According to DFT (PBEsol), tetragonal SrHfN₂ in P4/nmm, No. 129 (using the BaHfN₂ cell parameters) has a total (electronic + ionic) dielectric constant of 48.0.
At the HSE06 hybrid DFT level, monoclinic Cs₂KCo₃Se₆ in C2/m, No. 12 (-2.4% biaxial strain parallel to (100)) shows an average volume per atom of 22.3 Å^3/atom.